Simulation summary

| formula | symmetry | system | functional | remark | result |
|---|---|---|---|---|---|
| Sn3C2Ge | P63mc | -2.25% biaxial strain in the (0001) plane | r2SCAN | - | density of states N(E) averaged over approximately E_F ± 0.4 eV 0.205 states/eV per atom; elastic strain energy 13.10 meV atom⁻¹; average in-plane normal stress (+ tensile, − compressive) -4.784 GPa |
| orthorhombic Hf3Ni2Si3 | Cmcm | under biaxial strain of +0.8% in the (010) plane | PBEsol | - | density of states N(E) averaged over approximately E_F ± 0.4 eV 0.524 states/eV per atom; elastic strain energy 1.680 meV atom⁻¹; average in-plane normal stress (+ tensile, − compressive) 2.243 GPa |
| orthorhombic Ni8As6BiSb | Fmm2 | - | LDA | - | density of states N(E) averaged over approximately E_F ± 0.4 eV 0.612 states/eV per atom |
| monoclinic LiScN2I2 | P21/c | - | LDA | - | density of states N(E) averaged over approximately E_F ± 0.4 eV 0.340 states/eV per atom |
| trigonal GaB5N4As2 | P3m1 | at 8 gigapascals | r2SCAN | doubtful | density of states N(E) averaged over approximately E_F ± 0.4 eV 0.100 states/eV per atom |
| orthorhombic Ba4BiSb | Cmmm | - | PBE | - | density of states N(E) averaged over approximately E_F ± 0.4 eV 0.615 states/eV per atom; energy relative to the I4mm ordering 0.303 meV atom⁻¹ |
| monoclinic Pt6Si5 | P21/m | uniaxial [010] strain of -3%, laterally clamped | r2SCAN | - | density of states N(E) averaged over approximately E_F ± 0.4 eV 0.138 states/eV per atom; elastic strain energy 11.54 meV atom⁻¹; applied uniaxial stress (σ > 0 for tension) -8.279 GPa |
| trigonal TiTa4NbC6 | P3m1 | - | PBEsol | - | density of states N(E) averaged over approximately E_F ± 0.4 eV 0.315 states/eV per atom |
| Ta2Cr3NbC6 | Pmmm | - | RPBE | - | density of states N(E) averaged over approximately E_F ± 0.4 eV 0.519 states/eV per atom; spin polarisation in the vicinity of the Fermi level 37.93 %; largest on-site spin moment 2.037 Bohr magnetons |
| Sr2TiRuO6 | P4/mbm | - | PBE | doubtful | density of states N(E) averaged over approximately E_F ± 0.4 eV 0.265 states/eV per atom; spin polarisation in the vicinity of the Fermi level -24.54 % |
| tetragonal ScCuMn2S4 | P4/mmm | - | PBE | - | density of states N(E) averaged over approximately E_F ± 0.4 eV 0.540 states/eV per atom; spin polarisation in the vicinity of the Fermi level 26.52 %; largest on-site spin moment 1.295 Bohr magnetons |
| tetragonal FeCo2NiGe8 | P4/mmm | at 4 gigapascals | PBE | doubtful | density of states N(E) averaged over approximately E_F ± 0.4 eV 0.477 states/eV per atom |
| tetragonal Ni9Al3C | P4/mmm | - | vdW-DF-cx | - | density of states N(E) averaged over approximately E_F ± 0.4 eV 0.642 states/eV per atom |
| tetragonal Sr5Si3 | I4/mcm | +1.5% biaxial (001) strain at constant perpendicular cell length | PBEsol | doubtful | density of states N(E) averaged over approximately E_F ± 0.4 eV 0.495 states/eV per atom |
| monoclinic TaW3Se6Te2 | Pm | - | PW91 | doubtful | density of states N(E) averaged over approximately E_F ± 0.4 eV 0.276 states/eV per atom |
| cubic Zr3Cu2Zn | Fd-3m | at 6 gigapascals | PBEsol | - | density of states N(E) averaged over approximately E_F ± 0.4 eV 0.956 states/eV per atom |
| orthorhombic PtSi | Pnma | - | PBEsol | - | density of states N(E) averaged over approximately E_F ± 0.4 eV 0.252 states/eV per atom |
| orthorhombic Mn2CoNiP2 | Pmn21 | under biaxial strain of +1.5% in the (001) plane | PBEsol | - | density of states N(E) averaged over approximately E_F ± 0.4 eV 0.589 states/eV per atom; spin polarisation in the vicinity of the Fermi level -46.03 %; largest on-site spin moment 2.432 Bohr magnetons; elastic strain energy 4.931 meV atom⁻¹; average in-plane normal stress (+ tensile, − compressive) 5.257 GPa |
| trigonal TaW5CN5 | P3m1 | same cell size and shape as TaNb5CN5 | r2SCAN | - | density of states N(E) averaged over approximately E_F ± 0.4 eV 0.505 states/eV per atom |
| monoclinic FeNiO2 | C2/m | uniaxial [010] strain of -2.25%, laterally clamped | PBEsol | doubtful | density of states N(E) averaged over approximately E_F ± 0.4 eV 0.704 states/eV per atom |
| Si5GeSb8 | Pm | +3% uniaxial strain along [100] | LDA | doubtful | density of states N(E) averaged over approximately E_F ± 0.4 eV 0.312 states/eV per atom |
| Cd3Ge2MgO6 | P4mm | - | LDA+U | doubtful | density of states N(E) averaged over approximately E_F ± 0.4 eV 0.084 states/eV per atom |
| monoclinic InLiO | C2/m | at 8 gigapascals | rev-vdW-DF2 | - | density of states N(E) averaged over approximately E_F ± 0.4 eV 0.143 states/eV per atom |
| monoclinic VW4Ge3Si7 | Cm | - | r2SCAN | - | density of states N(E) averaged over approximately E_F ± 0.4 eV 0.227 states/eV per atom |
| simple cubic tin | - | - | optB88-vdW | - | density of states N(E) averaged over approximately E_F ± 0.4 eV 0.589 states/eV per atom |
| TaWMo2Se8 | Pmm2 | -1.2% biaxial strain in the (010) plane | PBE+D3(BJ) | doubtful | density of states N(E) averaged over approximately E_F ± 0.4 eV 0.284 states/eV per atom |
| monoclinic ZrWSe4 | Pc | - | r2SCAN | - | density of states N(E) averaged over approximately E_F ± 0.4 eV 0.441 states/eV per atom |
| ReMoS2Se2 | Pm | - | PBE+D3(BJ) | - | density of states N(E) averaged over approximately E_F ± 0.4 eV 0.390 states/eV per atom |
| monoclinic Nb5O12 | C2 | - | optB88-vdW | doubtful: the average over energy may be far from the value at the Fermi level itself, and can even change the other way | density of states N(E) averaged over approximately E_F ± 0.4 eV 0.264 states/eV per atom |
| rhombohedral LiMn4O8 | R-3m | - | LDA | doubtful | density of states N(E) averaged over approximately E_F ± 0.4 eV 0.320 states/eV per atom; spin polarisation in the vicinity of the Fermi level -97.52 % |
| orthorhombic Ti2VWSi8 | C222 | under biaxial strain of -1% in the (001) plane | r2SCAN | - | density of states N(E) averaged over approximately E_F ± 0.4 eV 0.323 states/eV per atom; elastic strain energy 3.725 meV atom⁻¹; average in-plane normal stress (+ tensile, − compressive) -4.504 GPa |
| orthorhombic Ti2TaNi6Pt3 | Pmm2 | - | PBE | - | density of states N(E) averaged over approximately E_F ± 0.4 eV 0.565 states/eV per atom |